Simulation summary

Calculations on ordered Bi2Sb2Te1.5Se1.5 (space group Cm, monoclinic) with LDA yield a ΔH_mix relative to Bi8Te3Se3 (C2/m) and Sb8Te3Se3 (C2/m) of 3.628 meV/atom.